Computed values

Q: What does DFT-r2SCAN give for a pair made of substitutional strontium on the hafnium site and substitutional sulfur on the oxygen site in monoclinic HfO2 (P2_1/c, No. 14) (charge +2, at a 3-fold site of O, C1 symmetry, atom: the defect's S, with 2 O, 4 Hf and 1 Sr as neighbours)?
A: The on-site IFC along the stiffest principal axis (rest of the lattice fixed) is 35.7 eV/Å², the self-force constant along the middle principal axis with the rest of the lattice frozen is 24.8 eV/Å² and the minimum principal value of the onsite force-constant tensor Φii (all other atoms clamped) is 19.3 eV/Å².

Q: What does DFT-r2SCAN give for a pair made of substitutional scandium on the silicon site and substitutional chlorine on the carbon site in 4H-SiC (P6_3mc, No. 186) (4H polytype, charge -1, C1 symmetry, atom: the defect's Cl, with 3 Si and 1 Sc as neighbours)?
A: The on-site IFC along the stiffest principal axis (rest of the lattice fixed) is 16.8 eV/Å², the self-force constant along the middle principal axis with the rest of the lattice frozen is 11.7 eV/Å² and the minimum principal value of the onsite force-constant tensor Φii (all other atoms clamped) is 7.69 eV/Å².

Task: estimate the DFT-r2SCAN result for a pair made of substitutional silicon on the aluminum site and substitutional calcium on the aluminum site in aluminum nitride AlN (charge 0, C1 symmetry, atom: the defect's Si, with 4 N as neighbours).
Answer: on-site IFC along the stiffest principal axis (rest of the lattice fixed) 37.6 eV/Å², self-force constant along the middle principal axis with the rest of the lattice frozen 30.6 eV/Å² and minimum principal value of the onsite force-constant tensor Φii (all other atoms clamped) 28.1 eV/Å²

Q: What does DFT-r2SCAN give for S on N's site next to Zn on Ga's site in wurtzite GaN (P63mc) (charge 0, Cs symmetry, atom: the defect's S, with 3 Ga and 1 Zn as neighbours)?
A: The on-site IFC along the stiffest principal axis (rest of the lattice fixed) is 17.8 eV/Å², the self-force constant along the middle principal axis with the rest of the lattice frozen is 17.4 eV/Å² and the minimum principal value of the onsite force-constant tensor Φii (all other atoms clamped) is 14.6 eV/Å².

Q: What does DFT-r2SCAN give for a pair made of a hydrogen interstitial and a vacancy on the phosphorus sublattice in gallium phosphide GaP (charge +2, C3v symmetry, atom: the defect's H, with 1 Ga as neighbours)?
A: The on-site IFC along the stiffest principal axis (rest of the lattice fixed) is 8.81 eV/Å², the self-force constant along the middle principal axis with the rest of the lattice frozen is 1.05 eV/Å², the minimum principal value of the onsite force-constant tensor Φii (all other atoms clamped) is 1.04 eV/Å² and the decrease in harmonic zero-point energy on replacing hydrogen with deuterium is 47 meV.

Q: What does DFT-r2SCAN give for a pair made of a vacancy on the aluminum sublattice and substitutional oxygen on the arsenic site in aluminum arsenide AlAs (charge 0, C3v symmetry, atom: the defect's O, with 3 Al as neighbours) (remark: the ground state's spin is unsure)?
A: The on-site IFC along the stiffest principal axis (rest of the lattice fixed) is 10.8 eV/Å², the self-force constant along the middle principal axis with the rest of the lattice frozen is 10.8 eV/Å² and the minimum principal value of the onsite force-constant tensor Φii (all other atoms clamped) is 5.89 eV/Å².

Q: What does DFT-r2SCAN give for O on F's site next to a vacancy of F in CaF2 (Fm-3m) (charge +1, C2v symmetry, atom: the defect's O, with 4 Ca and 4 F as neighbours)?
A: The on-site IFC along the stiffest principal axis (rest of the lattice fixed) is 9.00 eV/Å², the self-force constant along the middle principal axis with the rest of the lattice frozen is 3.36 eV/Å² and the minimum principal value of the onsite force-constant tensor Φii (all other atoms clamped) is 3.27 eV/Å².

Task: estimate the DFT-r2SCAN result for Ta on W's site next to interstitial H in 2H-WSe2 (P63/mmc) (2H polytype, at the measured lattice, charge 0, C2v symmetry, atom: the defect's H, with 2 W and 1 Ta as neighbours).
Answer: on-site IFC along the stiffest principal axis (rest of the lattice fixed) 7.34 eV/Å², self-force constant along the middle principal axis with the rest of the lattice frozen 6.90 eV/Å², minimum principal value of the onsite force-constant tensor Φii (all other atoms clamped) 2.46 eV/Å² and decrease in harmonic zero-point energy on replacing hydrogen with deuterium 65 meV

Q: What does DFT-r2SCAN give for a pair made of a vacancy on the nitrogen sublattice and substitutional carbon on the nitrogen site in BN (F-43m, No. 216) (charge +2, Cs symmetry, atom: the defect's C, with 4 B as neighbours)?
A: The on-site IFC along the stiffest principal axis (rest of the lattice fixed) is 53.9 eV/Å², the self-force constant along the middle principal axis with the rest of the lattice frozen is 46.1 eV/Å² and the minimum principal value of the onsite force-constant tensor Φii (all other atoms clamped) is 27.2 eV/Å².

Task: estimate the DFT-r2SCAN result for substitutional sulfur on the oxygen site in baddeleyite (ZrO2) (charge +2, at a 3-fold site of O, C1 symmetry, atom: the defect's S, with 1 O and 3 Zr as neighbours).
Answer: on-site IFC along the stiffest principal axis (rest of the lattice fixed) 25.7 eV/Å², self-force constant along the middle principal axis with the rest of the lattice frozen 14.5 eV/Å² and minimum principal value of the onsite force-constant tensor Φii (all other atoms clamped) 9.36 eV/Å²

Q: What does DFT-r2SCAN give for a pair made of tin at a substitutional site and nitrogen at a substitutional site in Ge (at the measured lattice, charge -1, Cs symmetry, atom: the defect's N, with 2 Ge and 1 Sn as neighbours) (remark: the structure may be metastable in r2SCAN)?
A: The on-site IFC along the stiffest principal axis (rest of the lattice fixed) is 18.6 eV/Å², the self-force constant along the middle principal axis with the rest of the lattice frozen is 14.1 eV/Å² and the minimum principal value of the onsite force-constant tensor Φii (all other atoms clamped) is 1.59 eV/Å².

Q: What does DFT-r2SCAN give for a pair made of substitutional phosphorus on the silicon site and substitutional aluminum on the silicon site in zircon-type ZrSiO4 (charge 0, Cs symmetry, atom: the defect's P, with 4 O as neighbours)?
A: The on-site IFC along the stiffest principal axis (rest of the lattice fixed) is 73.9 eV/Å², the self-force constant along the middle principal axis with the rest of the lattice frozen is 57.7 eV/Å² and the minimum principal value of the onsite force-constant tensor Φii (all other atoms clamped) is 55.9 eV/Å².

Task: estimate the DFT-r2SCAN result for Mg on Al's site next to N on O's site in α-Al2O3 (R-3c) (charge +3, C1 symmetry, atom: the defect's N, with 2 O and 1 Mg as neighbours).
Answer: on-site IFC along the stiffest principal axis (rest of the lattice fixed) 44.9 eV/Å², self-force constant along the middle principal axis with the rest of the lattice frozen 28.8 eV/Å² and minimum principal value of the onsite force-constant tensor Φii (all other atoms clamped) 8.06 eV/Å²

Task: estimate the DFT-r2SCAN result for a pair made of the carbon self-interstitial and boron at a substitutional site in cubic diamond (C) (charge 0, C1 but nearly Cs symmetry, atom: the defect's B, with 5 C as neighbours).
Answer: on-site IFC along the stiffest principal axis (rest of the lattice fixed) 37.1 eV/Å², self-force constant along the middle principal axis with the rest of the lattice frozen 35.7 eV/Å² and minimum principal value of the onsite force-constant tensor Φii (all other atoms clamped) 31.3 eV/Å²

Q: What does DFT-r2SCAN give for a pair made of substitutional phosphorus on the sulfur site and substitutional carbon on the sulfur site in 2H-MoS2 (2H polytype, at the measured lattice, charge -1, C3v symmetry, atom: the defect's C, with 3 Mo and 1 P as neighbours)?
A: The on-site IFC along the stiffest principal axis (rest of the lattice fixed) is 20.6 eV/Å², the self-force constant along the middle principal axis with the rest of the lattice frozen is 20.3 eV/Å² and the minimum principal value of the onsite force-constant tensor Φii (all other atoms clamped) is 10.6 eV/Å².